r2SCAN meta-GGA predicts that hexagonal Hf2RuAl3 (P6_3/mmc) has a magnetization of 0.046 T and a DOS spin polarization at EF of 28 %.

r2SCAN meta-GGA predicts that Na3Mn2ScSe6 (C2/m) has a magnetization of 0.35 T and a DOS spin polarization at EF of 100 %.